Computed values

Crystal	Case	Theory	Remark	Result
gold at the Σ9 (221)[1-10] symmetric tilt grain boundary in fcc copper	area per solute atom of 0.77 nm²	RPBE	only its sign in r2SCAN was checked against measurements	change in Griffith work of interfacial separation per solute atom (Rice-Wang, negative if embrittling), solute kept at the site where cleavage finds it -0.28 eV
AlCl(OH2)⁺ → Al(OH2)⁺ + Cl (gas phase)	-	ωB97M-V//ωB97X-D3(BJ)	not checked against measurements	E_diss at 0 K 2.42 eV
Hf0.5Zr0.5O2 (polar orthorhombic, No. 29) doped with La and Ta on 6.25% and 6.25% of the cation sites respectively	fully relaxed, single Hf14Zr14La2Ta2O64 SQS	HSE06 hybrid DFT	-	tr(ε^S)/3 (static, relative) 24.8; ε11^S (static, a = long axis) 21.1; static dielectric constant along b at fixed strain 27.3; static dielectric constant parallel to the polarization axis c at constant strain 25.9
gas-phase reaction Ni(acac)2 → Ni(acac)(CH3) + CH3C(O)CHCO	acac: acetylacetonate	optB88-vdW//PBE0-D3(BJ)	not checked against measurements; a ground state's spin is unsure	ΔrH(298 K) 314.1 kJ/mol